DFT results

- Rb$_2$Li$_{14}$Pb$_3$O$_{14}$ [Immm, no. 71], electrons in the conduction band: HSE06 + spin-orbit coupling Seebeck coefficient at 900 K (doping 1e+18 per cm³) -568 μV/K, Seebeck coefficient at 900 K (doping 1e+19 per cm³) -370 μV/K, Seebeck coefficient at 900 K (doping 1e+20 per cm³) -184 μV/K, Seebeck coefficient at 900 K (doping 1e+21 per cm³) -51 μV/K
- SrCdGe [Pnma, no. 62], p-type carriers: HSE06 + spin-orbit coupling Seebeck coefficient at 900 K (doping 1e+18 per cm³) -42 μV/K, Seebeck coefficient at 900 K (doping 1e+19 per cm³) -39 μV/K, Seebeck coefficient at 900 K (doping 1e+20 per cm³) -12 μV/K, Seebeck coefficient at 900 K (doping 1e+21 per cm³) 56 μV/K